First-principles data

At the HSE12s level, YVSe4 [I41/a] shows a calculated E_gap of 1.03 eV. According to B3LYP, HfCl3Br [Pmn2_1] has a calculated E_gap of 5.95 eV. According to GW (G0W0 from r2SCAN), Ti2Ni2InBi [I-42d] has a calculated E_gap of 0.75 eV. According to HSE, CaSrF4 [P4/mmm] (1/1 SL) has a calculated E_gap of 9.07 eV. At the r2SCAN50 level, BeSiSb2 [I-42d] shows a calculated E_gap of 2.70 eV. At the HISS level, Pt2Ir3Gd [Cmmm] shows a calculated E_gap of 0.00 eV. According to MS2, AlAuZr [F-43m] has a calculated E_gap of 0.50 eV. At the GGA-PBEsol level, In2Al2P3Sb [Pmm2] shows a calculated E_gap of 0.79 eV. According to mBEEF, CoCr2 [Fd-3m] (-1% biaxial strain parallel to (111)) has a calculated E_gap of 0.00 eV. At the HSE level, TiHfPb2O6 [Imm2] (pressurized to 8 GPa) shows a calculated E_gap of 2.82 eV. At the HSE level, Sr2Ir3Au [R-3m] shows a calculated E_gap of 0.00 eV. According to LDA, HgNaRb2F6 [Fm-3m] has a calculated E_gap of 0.00 eV. At the GGA-PBEsol level, CdO2 [Pa-3] (on the lattice of MgO2) shows a calculated E_gap of 1.75 eV. According to HLE17, SnMgNa2Br6 [R3] has a calculated E_gap of 3.77 eV. According to GGA-PBEsol, V2K2Br5Cl [Amm2] (with the lattice vectors of Rb2V2Br5Cl) (remark: doubtful: the gap is so narrow that the bands may be crossed or inverted) has a calculated E_gap of 0.13 eV. According to HSE12, NbAlSn2O6 [Pmm2] has a calculated E_gap of 2.39 eV. According to revPBE0, ZnMgO2 [P4/nmm] (pressurized to 3 GPa) has a calculated E_gap of 4.69 eV. Experiment gives Mg0.5Zn0.5O (alloy) a band gap of 4.5 eV (film). According to OFR2, VTi2 [Cmcm] has a calculated E_gap of 0.00 eV. According to HSE, Mg3Ir2 [P-3m1] has a calculated E_gap of 0.00 eV. At the GGA-PBEsol level, lanthanum tantalate (LaTaO4) [C2/c] shows a calculated E_gap of 4.01 eV. According to PBEsol+SOC, In5ZnY [P4/mmm] has a calculated E_gap of 0.00 eV. At the LAK level, Li4NI [R-3m] shows a calculated E_gap of 2.37 eV. According to DD-r2SCANH, Au2RbCsO4 [Amm2] (pressurized to 1 GPa) has a calculated E_gap of 4.75 eV. According to sX-LDA, nitrogen dioxide (NO2) [P-1] (pressurized to 8 GPa) has a calculated E_gap of 3.61 eV. According to HSE, Ba2Se2S [Cmc2_1] has a calculated E_gap of 2.55 eV. According to GGA-PBEsol, Pb3SiO6 [R-3] has a calculated E_gap of 0.48 eV. According to HSE, LaAuAs [P63/mmc] (on the lattice of LaPdAs) has a calculated E_gap of 0.00 eV. According to r2SCAN+D3(BJ), Ca2Ti2SnSiO10 [C2] (+1.5% biaxial strain in the (010) plane) has a calculated E_gap of 3.13 eV. At the HSE level, KRbO2 [C2/c] shows a calculated E_gap of 3.69 eV. According to HSE12s, ZnPtHfMg [F-43m] (-0.75% biaxial strain parallel to (001)) has a calculated E_gap of 0.00 eV. At the PBEsol+D3 level, BiLu2SbO6 [R3] shows a calculated E_gap of 2.77 eV. According to HSEsol, NiPt2 [I4/mmm] has a calculated E_gap of 0.00 eV.